First-principles data

## interstitial H in amorphous In-Ga-Zn oxide (In:Ga:Zn = 2:3:1), charge +1, as a hydroxyl whose O is bonded to Ga at 1.88 Å, In at 2.15 Å, with the next O 1.89 Å from H
r2SCAN results
remark: a learned potential made the glass; this method's wavenumbers just missed their lab check
harmonic O-H stretching frequency: 3292 1/cm
O–H distance: 0.988 Å
Bader charge of H: 0.61 e

## gas-phase silylation WH2Cp2 + SiH2Cl2 → WH(SiHCl2)Cp2 + H2
PW6B95-D3(BJ)//ωB97X-D3(BJ) results
remark: not checked against measurements
enthalpy of reaction at 298 K: -70.1 kJ mol⁻¹

## gaseous FeH2(CO)4⁻, doublet, rearranged, anion of: tetracarbonyldihydridoiron
ωB97X-D3(BJ) results
Hirshfeld charge of the iron atom: -0.12 e
least positive Hirshfeld partial charge among the hydrogen atoms: -0.09 e
most positive H net atomic charge by Hirshfeld partitioning: 0.00 e
Hirshfeld spin population on the Fe atom: 0.88
lowest integrated spin density on a single H atom (Hirshfeld partitioning): 0.00
maximum Hirshfeld spin population on a single H atom: 0.02

## Cu [Fm-3m], Ti migration by the vacancy mechanism, path: the lowest for long-range travel, on Cu's site, paired with a vacancy of Cu
r2SCAN results
remark: a rival form or path lies close; the same calculation in PBEsol missed its lab check
volume of migration, defined as +∂E_m/∂p: 2.0 Å^3
lowest slope of migration energy vs. tensile biaxial strain in the (111) plane among hop orientations: -34 meV/%
strain derivative of the migration barrier for biaxial strain in the (111) plane (tensile positive), maximum over orientations: -19 meV/%
(∂E_m/∂ε)_min over orientations, uniaxial stress along [100], tension positive: -64 meV/%
max. dE_m/dε over orientations (uniaxial stress ∥ [100], tensile ε > 0): 40 meV/%

## cubic Bi2Pt3Se2 [I213, cubic], after r2SCAN structural relaxation
r2SCAN + Boltzmann transport with a constant mean free path results
remark: this method missed its lab check; the bands' parts of the mean Hall coefficient nearly cancel, so unequal scattering could change even its sign
weak-field ordinary Hall coefficient at 295 K: 1.99 ×10⁻¹⁰ m³/C

## alpha-Ga2O3 [R-3c], Hf on Ga's site, charge +1, no free-carrier scattering, 1e20 defects/cm³
PBEsol (partly with r2SCAN force constants) + T-matrix and Boltzmann transport results
remark: the same calculation in r2SCAN missed its lab check on dopants that give free carriers; the defect's scattering is probably a little low
average inverse phonon lifetime due to defects at 1.5 THz: 1.5 ns⁻¹
average inverse phonon lifetime due to defects at 2 THz: 8.0 ns⁻¹
average inverse phonon lifetime due to defects at 3 THz: 160 ns⁻¹
average inverse phonon lifetime due to defects at 4 THz: 68 ns⁻¹
average inverse phonon lifetime due to defects at 6 THz: 58 ns⁻¹
average inverse phonon lifetime due to defects at 8 THz: 110 ns⁻¹

## bare, unpassivated amorphous InGaZnO4, surface O atom (bonded to Ga, and to Si of the adsorbate; 0.5 Å above the adsorbate-free surface's top heavy atom) beside reacted SiH2Cl2 (split into ClH2Si (on O and Zn) and Cl (on Ga)), surface coverage 0.86 nm⁻²
r2SCAN+rVV10 results
remark: one small patch, and a learned potential made the glass; other products may be lower
oxygen–gallium bond length: 1.81 Å
O–Si(ads) bond length: 1.59 Å

## HfO2:(La,Nb) in the polar Pca2₁ phase, on 6.25% and 6.25% of cation sites respectively, coherently strained (001) film, +2% biaxial, disorder represented by one Hf28La2Nb2O64 quasirandom cell, single ferroelectric domain, 1-axis long, 3-axis parallel to the fluorite-referenced polarization
PBEsol results
remark: not checked against measurements
elastic stiffness constant C44: 79 GPa
elastic stiffness constant C55: 57 GPa
elastic stiffness constant C66: 93 GPa

## bare Ru(0001), reaction HfI4 → HfI3* + I* at a full inhibitor layer of butanal (bound by butanal → C4H7O* + ½ H2; 3.8 per nm²), 1.57 nm² cell
r2SCAN+rVV10 results
remark: not checked against measurements; the inhibitors move aside, over an unknown barrier; the top may be a constrained point on the way into the layer
apparent activation energy relative to the separated reactants: -0.32 eV
shift of the transition-state energy by the inhibitor, inhibited less uninhibited surface, each at its best site: 5.26 eV

## bare RuAl(110), F atom (in F3Si; bonded to Si, and to Ru of the surface) of reacted SiF4 (split into F3Si (on Ru) and F (on Al and Ru)), coverage 1.00 per nm²
r2SCAN ΔSCF on r2SCAN+rVV10 geometries results
remark: its lab check passed, but had no case like this; other products may be lower
F 1s core-level binding energy relative to E_F (calibrated against one experimental peak): 685.23 eV

## (001)-oriented polar orthorhombic HfO2 (space group Pca2_1) between short-circuited nitrogen-terminated WN(0001) electrodes, t_FE = 8 cation layers, WN (NiAs type) strained to the FE, abrupt interfaces, single domain, P referenced to Fm-3m fluorite
HSE06 band edges on the r2SCAN+rVV10 line-up results
remark: this method missed its lab check; the electrode is strained by up to 6.7%; an electrode reconstructed
Φ_n (P pointing away from the interface): 2.38 eV
conduction-band offset from the electrode Fermi level (P toward the interface): 4.94 eV
hole barrier height for polarization directed away from the interface: 3.88 eV
depth of the valence-band maximum below the electrode Fermi level (P toward the interface): 1.32 eV

## hexagonal SiC [P63mc, hexagonal], 4H polytype, [10-11] uniaxial tension, all other stress components zero
r2SCAN results
interatomic distance of the most elongated Si-C neighbor pair at 0% strain in tension: 1.888 Å
interatomic distance of the most elongated Si-C neighbor pair at 1% strain in tension: 1.897 Å
interatomic distance of the most elongated Si-C neighbor pair at 2.5% strain in tension: 1.912 Å
interatomic distance of the most elongated Si-C neighbor pair at 5% strain in tension: 1.940 Å
interatomic distance of the most elongated Si-C neighbor pair at 7.5% strain in tension: 1.971 Å
interatomic distance of the most elongated Si-C neighbor pair at 10% strain in tension: 2.007 Å

## gas-phase dissociative ionization e⁻ + B(iPr)Cl2 → B(iPr)Cl + Cl⁺ + 2 e⁻
B2GP-PLYP-D3(BJ)//ωB97X-D3(BJ) results
remark: not checked against measurements
minimum energy thermochemically required for the reaction at 0 K: 18.04 eV

## gaseous InMe2(NiPr2), name: (diisopropylamido)dimethylindium
ωB97M-V without VV10//ωB97X-D3(BJ) results
total dipole moment: 0.27 D

## silanol-terminated SiO2 (α-cristobalite, (101) face) with 4.9 single ≡Si–OH sites per nm², C atom (in C8H19HfN2; bonded to H, N, C and Hf) of the adsorbed product of the step O-Hf(NEt2)3* → O-Hf(NEt2)(NEtCHMe)* + HNEt2 (earlier: Hf(NEt2)4 binds at O-H and loses NEt2 as HNEt2), surface coverage 0.61 nm⁻²
r2SCAN ΔSCF on r2SCAN+rVV10 geometries results
remark: not checked against measurements; the product may have lower forms
core-level C 1s binding-energy shift (relative to C bonded to 2 H, N and C in gaseous Hf(NEt2)4): -1.83 eV
initial-state part of the C 1s shift (relative to C bonded to 2 H, N and C in gaseous Hf(NEt2)4): -0.83 eV
final-state (screening) part of the C 1s shift (relative to C bonded to 2 H, N and C in gaseous Hf(NEt2)4): -1.00 eV

## Si-I, silver on a lattice site (Ag_Si), charge -2, spin 1/2, about C1 symmetry, nucleus: Si with 4 Si at 2.35 to 2.36 Å, 3.84 Å from the atom with the most spin
HSE06 results
Voronoi atomic spin population ρ: 0.023 electrons
spin-up minus spin-down s occupation in the atom's PAW sphere: 0.002 electrons
N_p↑ − N_p↓ in the atom's PAW sphere: 0.008 electrons
integrated d spin density inside the atomic PAW sphere: 0.001 electrons

## transition state in the aqueous oxidation of the Ge-Sn bond of GeH2(OH)-SnH3 (a cluster model of GeSn) by peracetic acid, 3 further explicit waters, etchant at 1 mol/L, one-step oxidation; at this point: Ge-O forms, Sn-O forms, Ge-Sn breaks and O-O breaks
ωB97M-V/SMD//B3LYP-D4 results
remark: probably too high, as this functional overestimates saddles with a long O-O bond
Wiberg bond index of the Ge–Sn bond to the leaving group: 0.69
q_IAO(central Ge): 0.69 e
IAO atomic charge on the departing Sn atom: 0.62 e
Wiberg bond index of the forming Ge–O bond: 0.23

## aqueous Si-F bond hydrolysis in the fluorinated SiO2 cluster model Si(OSiH3)3-F with H3PO4 assistance, associative pathway, 3 additional explicit waters, etchant concentration 1 mol/L
LC-ωPBE-D3(BJ)/SMD//B3LYP-D4 results
remark: this method missed its lab check
activation free energy at 25 °C (largest rise from the reactants or any earlier minimum): 67.7 kJ mol⁻¹
log10 of the Eyring rate constant per bond (s⁻¹) at 25 °C and 1 M etchant: 0.9

## amorphous In-Ga-Zn oxide (In:Ga:Zn = 3:1:1), O atom (bonded to 3 In and 1 Ga; 3.84 Å from the defect) at interstitial H (charge -1; as H on metal; nearest metals Ga at 1.6 Å, Ga at 2.1 Å, Ga at 3.1 Å, In at 3.2 Å and In at 3.2 Å)
r2SCAN results
remark: not checked against measurements; a learned potential made the glass; usually not the lowest form at this charge; without the cell's charged background, about 0.2 eV higher per unit of positive charge; with the core hole its sign may differ
initial-state O 1s core-level shift (CLS) from the mean O binding energy in the defect-free film: -0.14 eV
initial-state ΔBE(O 1s) vs. the same atom without the defect: -0.10 eV

## B4 ZnO, fluorine–vacancy defect pair (F_O–v_O), charge +1, Cs symmetry, atom: the defect's F, with 4 Zn as neighbours
PBEsol at r2SCAN's lattice results
Einstein frequency along the stiffest axis (all other atoms fixed): 252 1/cm

## amorphous In-Ga oxide (In:Ga = 1:2), Ga atom (neighbours O at 1.83, 1.87 and 1.88 Å; H at 1.59 Å; nearest metal In at 2.86 Å; 1.59 Å from the defect) at an O vacancy holding two H (charge +2; as one H on metal and a hydroxyl; the missing O was bonded to 1 In and 2 Ga; nearest metals Ga at 1.8 Å, In at 2.1 Å, Ga at 2.2 Å, In at 3.3 Å and Ga at 3.6 Å)
LAK ΔSCF on r2SCAN geometries results
remark: not checked against measurements; a learned potential made the glass; the structure isn't a minimum in HSE06; without the cell's charged background, about 0.2 eV higher per unit of positive charge
core-electron binding energy shift ΔCEBE of Ga 2p from the Ga mean in the defect-free film: -0.03 eV

## the gas-phase reaction SiH2(NMe2)2 → SiH(NMe2) + HNMe2
ωB97M-V//PBE0-D3(BJ) results
remark: not checked against measurements
reaction enthalpy at 298 K: 205.3 kJ mol⁻¹
ΔG (298 K, 1 bar): 156 kJ mol⁻¹
ΔG (500 K, 1 bar): 120 kJ mol⁻¹
ΔG (700 K, 1 bar): 85 kJ mol⁻¹

## H2O adsorbed on hydroxylated m-ZrO2(-111), 4.5 bridging OH nm⁻², molecularly adsorbed at 0.75 per nm²
r2SCAN+rVV10 results
remark: a bond of the surface opens
surface deformation energy: 0.39 eV
adsorbate contribution to the deformation energy: 0.14 eV
interaction energy of the strained adsorbate and surface in the distortion/interaction analysis: -1.76 eV
non-local van der Waals contribution to the adsorption energy: -0.11 eV
ZPE change on adsorption: 0.10 eV
maximum harmonic frequency of the adsorbate: 3792 1/cm

## a-HfOF2, reaction Hf* + 4 F* + 3 SiBr4(g) → Hf vacancy + HfFBr3(g) + 3 SiFBr3(g) at a top Hf atom (originally bonded to 6 F), A = 1.39 nm² per surface cell
ωB97M-V//r2SCAN+rVV10 results
remark: r2SCAN+rVV10 missed its lab check on which materials etch; one site of one small amorphous model
overall reaction energy, normalised to the number of atoms removed: 2.02 eV

## amorphous HfO2 with 6.7 OH per 100 Å² of surface, reaction O-H* + HfCp2Me2 → O-Hf(C5H5)Me2* + CpH (HfCp2Me2 = bis(cyclopentadienyl)dimethylhafnium) at a full inhibitor layer of acetylacetone (enol) (bound by Hacac + OH* → C5H7O2* + H2O; 3.3 per nm²), less one molecule per cell,, 10 Pa gas pressure, 1.19 nm² cell
transition-state theory on HSE06-D3(BJ)//r2SCAN+rVV10 results
remark: not checked against measurements; from a constrained structure, not a true saddle; one patch of a glass that a learned potential made; with estimated vibrations
decadic logarithm of the rate coefficient in s⁻¹ for reaction out of the adsorbed state at 250 °C: -29.1

## pristine MgO(100), Cl atom (bonded to Ti, and to Mg of the surface; one of 4 alike) of intact adsorbed TiCl4, surface coverage 0.71 nm⁻²
HSE06 ΔSCF on r2SCAN+rVV10 geometries results
remark: not checked against measurements; a bond of the surface opens
ΔE_B(Cl 2p3/2) relative to Ti-bonded Cl in TiCl4 gas: -2.72 eV

## gas-phase ion-pair formation e⁻ + YH(OEt)2 → YH(OEt)⁺ + OEt⁻ + e⁻
ωB97M-V//ωB97X-D3(BJ) results
remark: not checked against measurements
minimum energy thermochemically required for the reaction at 0 K: 9.00 eV

## amorphous Si3N4 film surface with NH2 and NH site densities of 4.3 and 4.3 nm⁻², respectively, reaction N-H* + HfCl4 → N-HfCl3* + HCl at a full inhibitor layer of CF3COOH (bound by CF3COOH + NH2* → C2O2F3* + NH3; 3.4 per nm²), slab cell with a surface area of 1.16 nm²
r2SCAN+rVV10 results
remark: not checked against measurements; its edge-sharing tetrahedra may be unusually reactive; one patch of a glass that a learned potential made; the slab has a lower form
final-state energy with products adsorbed, relative to reactants at infinite separation: 0.18 eV
reaction energy from the separated reactants to the separated products: 0.12 eV

## gas-phase negative ion formation via e⁻ + MoCl2Br3 → MoCl2Br2⁻ + Br
B2GP-PLYP-D3(BJ)//ωB97X-D3(BJ) results
remark: not checked against measurements
minimum energy thermochemically required for the reaction at 0 K: -1.16 eV

## the Σ83 (735)[11-2] symmetric tilt grain boundary in rock-salt TaC
r2SCAN results
remark: not checked against measurements
ideal fracture energy referenced to plain, relaxed crystal surfaces: 4.53 J m⁻²
ideal brittle fracture energy of the perfect lattice on the GB planes: 6.98 J m⁻²

## non-crystalline In–Ga–Zn oxide with [In]:[Ga]:[Zn] = 1:2:1, O atom (bonded to 1 In, 1 Ga and 2 Zn; 3.85 Å from the defect) at interstitial H (charge +1; as a hydroxyl; nearest metals Zn at 2.5 Å, Zn at 2.5 Å, Zn at 2.5 Å, Ga at 3.2 Å and Ga at 3.2 Å)
r2SCAN results
remark: not checked against measurements; a learned potential made the glass; without the cell's charged background, about 0.2 eV higher per unit of positive charge; with the core hole its sign may differ
initial-state O 1s core-level shift (CLS) from the mean O binding energy in the defect-free film: -0.20 eV
initial-state ΔBE(O 1s) vs. the same atom without the defect: 0.67 eV

## a parallel bilayer of PtSe2 on GaSe midway between AbbA BcA and AbbA CaB stacking, sites lettered from the bottom, anions in capitals, strained to a common lattice
LDA results
remark: not checked against measurements
stacking energy relative to AbbA BcA: 20.51 meV per unit cell
van der Waals gap (distance between facing atomic planes): 3.066 Å
potential step (top vacuum minus bottom vacuum): -183.4 mV